Computed values

Compound  Symmetry  Method  Remark  net magnetic moment μ [μB per atom]
yttrium molybdenum oxide Y₂MoO₆  C2/c, monoclinic  r²SCAN0  -  0.0
Ag1 In3 P2 Se2  P-4m2, tetragonal  r²SCAN  -  0.0
Cu2 Hg1 S3 Se1 Sn1  Cm, monoclinic  HSE06+D3  -  0.0
Cu3 S2 Ta1 Te2  Cmm2, orthorhombic  HSEsol  -  0.0
Sc2CuSe  Pnma  r²SCAN  the magnetic order is undecided  0.1
indium gallium sulfide In₂GaS₄  Fd-3m, cubic  r²SCAN  -  0.0
thallium copper titanium sulfide TlCuTiS₃  Cmcm, orthorhombic  r²SCAN+rVV10  -  0.0
lanthanum tantalum nitride La₃Ta₂N₆  I4/mmm, tetragonal  optB86b-vdW  -  0.0